Simulation summary

Zn_Hf defect near the interface between amorphous HfO2 and the amorphous InGaZnO4 beneath it, 1.3 Å into the amorphous HfO2 from interface 2, at a site bonded to 6 O by DFT-HSE06 (remark: one site in one model; a metastable level; this method missed its lab check; includes rebonding) → vertical transition level relative to the a-InGaZnO4 valence band maximum, q = -1 → -2 3.43 eV, E(q = -2, geometry of q = -1) − E(q = -2, relaxed geometry) 1.57 eV, vertical transition level relative to the a-InGaZnO4 valence band maximum, q = -2 → -1 0.63 eV, E(q = -1, geometry of q = -2) − E(q = -1, relaxed geometry) 1.23 eV, mass-weighted distortion ΔQ (-1/-2) 6.6 amu^½ Å